GGA-PBEsol predicts that a neutral Hf antisite on the Zr site in ZrHf2Y in Pmm2 (32-atom supercell, referenced to the pure elements) has an energy of formation of 0.03 eV.

GGA-PBE predicts that a neutral Ga-site vacancy in ordered Al0.5Ga0.5P in P-4m2 (32-atom supercell, referenced to the pure elements) has an energy of formation of 4.56 eV.